Relaxed structures from a DFT study of Mn at the (21-31) twin boundary in hcp Ru

They can include metastable forms and reference structures, such as a clean host or a free molecule. Learned potentials proposed many of the starting structures, and made any amorphous part.

A bicrystal and its third vector (MnRu167, net moment 2.2 μB), relaxed in r2SCAN:
168
Lattice="8.6692 6.1701 -0.0029 -6.474 6.1701 -0.0034 0.0009 -0.0129 24.8504" pbc="T T T"
Ru -2.413 6.273 0.569
Ru 2.635 6.273 0.573
Ru 7.683 6.273 0.573
Ru -1.914 2.555 0.917
Ru 3.135 2.557 0.914
Ru 1.708 8.726 0.914
Ru -0.532 4.715 1.593
Ru 4.515 4.715 1.596
Ru 3.089 10.885 1.592
Ru 0.555 2.304 1.689
Ru -0.872 8.474 1.69
Ru 4.176 8.474 1.689
Ru -3.014 4.409 2.408
Ru 2.033 4.409 2.404
Ru 0.608 10.579 2.404
Ru -4.113 6.79 2.51
Ru 0.934 6.79 2.512
Ru 5.983 6.79 2.512
Ru -0.157 0.36 3.265
Ru -1.583 6.53 3.26
Ru 3.465 6.53 3.263
Ru -1.243 2.754 3.48
Ru 3.805 2.754 3.479
Ru 2.379 8.924 3.478
Ru 1.276 2.46 4.164
Ru -0.15 8.629 4.163
Ru 4.899 8.63 4.162
Ru -4.862 4.865 4.262
Ru 0.186 4.865 4.261
Ru 5.234 4.864 4.263
Ru -2.338 4.573 4.998
Ru 2.71 4.574 4.995
Ru 1.283 10.743 4.995
Ru -3.403 6.97 5.135
Ru 1.646 6.97 5.139
Ru 6.694 6.97 5.139
Ru 0.547 0.51 5.86
Ru -0.881 6.679 5.86
Ru 4.168 6.679 5.859
Ru -0.53 2.929 6.027
Ru -1.958 9.1 6.023
Ru 3.089 9.099 6.021
Ru 1.998 2.617 6.738
Ru 0.572 8.787 6.736
Ru 5.622 8.788 6.738
Ru -4.131 5.038 6.885
Ru 0.915 5.037 6.88
Ru 5.964 5.036 6.885
Ru 3.44 4.75 7.637
Ru -1.608 4.753 7.638
Ru 2.016 10.921 7.635
Ru -2.658 7.144 7.759
Ru 2.389 7.142 7.758
Ru 7.437 7.143 7.761
Ru -0.144 6.849 8.485
Ru -5.195 6.854 8.479
Ru 4.906 6.851 8.478
Ru 0.193 3.101 8.603
Ru -1.235 9.267 8.6
Ru 3.816 9.266 8.594
Ru -2.304 2.8 9.282
Ru 2.743 2.801 9.285
Ru 1.321 8.967 9.279
Ru -3.441 5.183 9.531
Ru 1.606 5.173 9.542
Ru 6.657 5.18 9.537
Ru -0.927 4.9 10.267
Ru 4.126 4.888 10.27
Ru 2.701 11.064 10.257
Ru -0.54 1.109 10.371
Ru -1.965 7.285 10.368
Ru 3.092 7.273 10.358
Ru -4.474 7.063 11.032
Ru 0.585 7.053 11.029
Ru 5.634 7.051 11.033
Ru 0.921 3.235 11.103
Ru -0.482 9.381 11.089
Ru 4.569 9.39 11.075
Ru 1.985 9.084 11.845
Ru -1.644 2.92 11.882
Ru 3.369 2.924 11.855
Ru -2.817 5.436 12.209
Ru 2.243 5.448 12.196
Ru 7.304 5.427 12.2
Ru -5.488 6.034 13
Ru -0.45 6.016 12.992
Ru 4.611 6.045 12.998
Ru -0.93 9.766 13.338
Ru 4.105 9.754 13.342
Mn 0.54 3.622 13.41
Ru -0.907 1.412 14.007
Ru -2.318 7.607 14.002
Ru 2.727 7.596 14.007
Ru 3.076 3.848 14.113
Ru -1.982 3.856 14.093
Ru 1.64 10.012 14.11
Ru 1.606 1.729 14.813
Ru 0.16 7.911 14.821
Ru 5.206 7.913 14.829
Ru -3.783 5.526 14.938
Ru 6.32 5.54 14.935
Ru 1.266 5.537 14.957
Ru -1.263 5.785 15.674
Ru 3.792 5.79 15.687
Ru 2.358 11.955 15.683
Ru -0.175 3.397 15.881
Ru -1.607 9.563 15.902
Ru 3.44 9.565 15.904
Ru -2.698 3.686 16.581
Ru 2.347 3.688 16.579
Ru 0.92 9.859 16.584
Ru -3.031 7.451 16.673
Ru 2.012 7.452 16.674
Ru 7.063 7.456 16.671
Ru 0.916 1.575 17.408
Ru -0.514 7.746 17.413
Ru 4.538 7.745 17.417
Ru -4.492 5.347 17.558
Ru 0.553 5.345 17.554
Ru 5.602 5.349 17.563
Ru -1.968 5.638 18.282
Ru 3.078 5.64 18.278
Ru 1.653 11.81 18.278
Ru -0.89 3.219 18.439
Ru 4.155 3.22 18.441
Ru 2.73 9.388 18.443
Ru -3.421 3.532 19.157
Ru 1.625 3.531 19.154
Ru 0.199 9.701 19.155
Ru -3.766 7.282 19.296
Ru 1.282 7.283 19.302
Ru 6.33 7.283 19.301
Ru 0.184 1.397 20.052
Ru -1.243 7.566 20.054
Ru 3.804 7.566 20.054
Ru -5.237 5.175 20.183
Ru -0.19 5.175 20.181
Ru 4.858 5.175 20.183
Ru -2.704 5.469 20.899
Ru 2.344 5.469 20.898
Ru 7.392 5.468 20.902
Ru -1.616 3.052 21.016
Ru 3.431 3.052 21.017
Ru 2.004 9.221 21.016
Ru 0.881 3.348 21.701
Ru -0.545 9.519 21.702
Ru 4.503 9.519 21.701
Ru -4.456 7.138 21.947
Ru 0.592 7.138 21.951
Ru 5.64 7.138 21.951
Ru -0.498 1.254 22.681
Ru -1.925 7.424 22.677
Ru 3.124 7.423 22.681
Ru -0.887 5.036 22.779
Ru 4.161 5.036 22.785
Ru 2.735 11.207 22.781
Ru 1.618 5.263 23.448
Ru -2.359 2.931 23.511
Ru 2.687 2.93 23.508
Ru -3.429 5.264 23.451
Ru 6.666 5.264 23.452
Ru 1.262 9.1 23.509
Ru 0.236 3.227 24.277
Ru -1.19 9.396 24.277
Ru 3.858 9.397 24.277
Ru -5.104 6.869 24.625
Ru -0.055 6.867 24.63
Ru 4.992 6.869 24.63
